First-principles data

compound; case; method; remark; result
β-Si3N4(0001) with 6.0 OH and 6.0 NH per nm²; recoil ejection of H from the surface, kick along the outward normal to the H atom, which has 1 H-O bond to the surface and lies 0.07 Å below the highest atom, 1.50 nm² cell at 0 K; r2SCAN molecular dynamics; not checked against measurements; outward kinetic energy left to the H once it has escaped (estimated after a recoil of 7.51 eV) 0.34 eV
initially bare W(110), then modified (added H: 3.5 per nm²); recoil ejection of H from the surface, kick along the outward normal to the H atom, which has 3 H-W bonds to the surface and is outermost, 0.85 nm² cell at 0 K; r2SCAN molecular dynamics; not checked against measurements; "outward kinetic energy left to the H once it has escaped (estimated after a recoil of 3.352 eV) 0.08 eV; outward kinetic energy left to the H once it has escaped (estimated after a recoil of 4.821 eV) 1.57 eV"
rearranged form of amorphous SiO2 with OH; recoil ejection of H from the surface, kick along the outward normal to the H atom, which has 1 H-O bond to the surface and is outermost, 1.45 nm² cell at 0 K; r2SCAN molecular dynamics; "not checked against measurements; a learned potential made the glass"; "outward kinetic energy left to the H once it has escaped (estimated after a recoil of 7.065 eV) 0.13 eV; outward kinetic energy left to the H once it has escaped (estimated after a recoil of 7.976 eV) 1.39 eV"